Simulation summary

According to PET-OMat-S (machine-learned potential), CdAl2GeN4 (space group I-42m) has a C44 of 127.0 GPa, a Poisson's ratio (Voigt–Reuss–Hill average) of 0.271, a longitudinal wave speed c_L in a polycrystal of 7.477 km/s, a shear sound speed (polycrystalline) of 4.192 km/s and a Debye temperature Θ_D from the average sound velocity of 606.7 K. At the PET-OMAD-S (machine-learned potential) level, CuZn2AlS4 (space group I-4) shows a C44 of 47.00 GPa, a Poisson's ratio (Voigt–Reuss–Hill average) of 0.319, a longitudinal wave speed c_L in a polycrystal of 5.680 km/s, a shear sound speed (polycrystalline) of 2.928 km/s and a Debye temperature Θ_D from the average sound velocity of 368.3 K. At the MACE-MPA-0 (machine-learned potential) level, Ta2GaC (space group R3m) shows a C44 of 115.4 GPa, a Poisson's ratio (Voigt–Reuss–Hill average) of 0.271, a longitudinal wave speed c_L in a polycrystal of 5.125 km/s, a shear sound speed (polycrystalline) of 2.874 km/s and a Debye temperature Θ_D from the average sound velocity of 391.4 K. According to PET-MAD-S 1.6 (machine-learned potential), Mg4AuCu3 (space group P4/mmm) has a C44 of 62.92 GPa, a Poisson's ratio (Voigt–Reuss–Hill average) of 0.322, a longitudinal wave speed c_L in a polycrystal of 4.277 km/s, a shear sound speed (polycrystalline) of 2.190 km/s and a Debye temperature Θ_D from the average sound velocity of 291.2 K. At the GAM level, LaIrAu (space group P-6m2) (remark: doubtful: it relaxed to a cell whose proportions differ from the given one's by over 8%) shows a C44 of 23.33 GPa, an intraband plasma frequency ω_p (isotropic average) of 2.857 eV, an unscreened plasma energy in the basal plane of 3.231 eV, a free-carrier plasma energy in the c direction of 1.900 eV, a ⟨ρλ⟩ (orientational average) of 20.49 10⁻¹⁶ Ω m² and an in-plane ρλ product of 16.09 10⁻¹⁶ Ω m². At the PET-OMAD-S (machine-learned potential) level, Sr2OTe (space group P4/nmm) shows a C44 of 16.58 GPa and a Poisson's ratio (Voigt–Reuss–Hill average) of 0.329. According to PET-MAD-S 1.6 (machine-learned potential), HgZn5S5Se (space group P3m1) has a C44 of 23.78 GPa, a Poisson's ratio (Voigt–Reuss–Hill average) of 0.319, a longitudinal wave speed c_L in a polycrystal of 4.585 km/s, a shear sound speed (polycrystalline) of 2.365 km/s and a Debye temperature Θ_D from the average sound velocity of 285.4 K. At the PET-MAD-S 1.6 (machine-learned potential) level, Y3PdAl5 (space group P-62m) shows a C44 of 72.75 GPa, a Poisson's ratio (Voigt–Reuss–Hill average) of 0.213, a longitudinal wave speed c_L in a polycrystal of 5.678 km/s, a shear sound speed (polycrystalline) of 3.430 km/s and a Debye temperature Θ_D from the average sound velocity of 411.6 K. According to DFT (PBEsol), In5As2Sb3 (space group R3m) has a C44 of 19.46 GPa, a Poisson's ratio (Voigt–Reuss–Hill average) of 0.302, a hardness (Vickers, empirical estimate) of 3.204 GPa, a longitudinal wave speed c_L in a polycrystal of 3.642 km/s, a shear sound speed (polycrystalline) of 1.938 km/s and a Debye temperature Θ_D from the average sound velocity of 203.0 K. According to MACE-MPA-0 (machine-learned potential), LaZnPO (space group R-3m) has a C44 of 46.34 GPa, a Poisson's ratio (Voigt–Reuss–Hill average) of 0.297, a longitudinal wave speed c_L in a polycrystal of 5.482 km/s, a shear sound speed (polycrystalline) of 2.943 km/s and a Debye temperature Θ_D from the average sound velocity of 369.1 K. At the MACE-MPA-0 (machine-learned potential) level, InGa4As2P3 (space group R3m) shows a C44 of 32.67 GPa, a Poisson's ratio (Voigt–Reuss–Hill average) of 0.278, a hardness (Vickers, empirical estimate) of 5.528 GPa, a longitudinal wave speed c_L in a polycrystal of 5.106 km/s, a shear sound speed (polycrystalline) of 2.831 km/s and a Debye temperature Θ_D from the average sound velocity of 329.5 K. At the DFT (r2SCAN) level, chalcopyrite MgSiAs2 (space group I-42d) shows a C44 of 47.81 GPa, a Poisson's ratio (Voigt–Reuss–Hill average) of 0.289, a longitudinal wave speed c_L in a polycrystal of 5.529 km/s, a shear sound speed (polycrystalline) of 3.013 km/s and a Debye temperature Θ_D from the average sound velocity of 349.9 K.